Simulation summary

## disilicon carbide (Cm, monoclinic)
HISS results
DOS within ~0.4 eV of EF: 0.086 states/eV per atom

## ZrTaW2C4 (P21/m)
PBEsol results
DOS within ~0.4 eV of EF: 0.294 states/eV per atom